V_O near the a-ZrO2/a-SiO2 interface, 2.0 Å from interface 2 in a-ZrO2, coordinated by 3 Zr by r²SCAN (remark: one site in one model; a metastable level in HSE06; the glass itself may hold the carrier; not converged with the cell's size; the same calculation in HSE06 missed its lab check) -> thermodynamic transition level ε(+1/0) relative to the valence band maximum of amorphous ZrO2 3.72 eV
V_O with 2 added H near the a-ZrO2/a-Al2O3 interface, depth in a-Al2O3 = 0.1 Å, relative to interface 1 by HSE (remark: one site in one model; a metastable level; the glass itself may hold the carrier; this method missed its lab check) -> thermodynamic transition level ε(+2/+1) relative to the valence band maximum of amorphous ZrO2 4.37 eV